Simulation summary

bare Ir(111) surface, band of the C-C stretch of CH bonded to two C and Ru (the higher in wavenumber of 2 such; 2 modes per cell) at the reacting site after the step RuCp2 → Ru(C5H5)* + C5H5*, slab model with a cell area of 1.0 nm² / PBEsol (remark: such values missed their lab check in r2SCAN+rVV10; the product may have lower forms) / harmonic wavenumber (intensity-weighted mean): 1355 cm-1